DFT results

[DFT-PBE] MgZn3S3Se (Pm): orientationally averaged effective hole mass (harmonic average) = 0.409 mₑ
[DFT-PBE] rhombohedral GaScO3 (R3c), fixed ScAlO3 cell: orientationally averaged effective hole mass (harmonic average) = 1.998 mₑ